CS2 in P42/mnm (at 2 GPa) was studied in CHGNet 0.3.0+D3(BJ) (machine-learned potential), where its volume equals 21 Å³ per atom.